First-principles data

2H-AlN, B_Al–B_Al pair, charge -1, spin 1/2, about C1 symmetry, nucleus: Al with 4 N at 1.90 to 1.96 Å, 3.06 Å from the atom with the most spin | PBEsol on HSE06 geometries (remark: this charge is never the stable one; the isotropic part lacks core polarization) | ²⁷Al isotropic hyperfine coupling constant 35.9 MHz | ²⁷Al dipolar hyperfine coupling b (A_∥ = a_iso + 2b) 1.70 MHz
alpha-Al2O3 (space group R-3c), C on O's site next to La on Al's site, charge +1, spin 1/2, about C1 symmetry, nucleus: Al with 4 O at 1.75 to 2.14 Å and 1 C at 1.94 Å, 1.94 Å from the atom with the most spin | HSE06 (remark: this charge is never the stable one; the isotropic part lacks core polarization) | ²⁷Al isotropic hyperfine coupling constant 84.0 MHz | ²⁷Al dipolar hyperfine coupling b (A_∥ = a_iso + 2b) 8.24 MHz